Computed values

| Crystal | Space group | Functional | Width of the photon-energy range with indefinite permittivity [eV] | Chroma | L* | red–green coordinate a* | b* component in CIE L*a*b* color space | Lowest of the three principal plasma energies [eV] |
|---|---|---|---|---|---|---|---|---|
| La4IrSe3 | Cmmm | r2SCAN+rVV10 | 0.00 | 14 | 56 | 2 | -14 | 2.10 |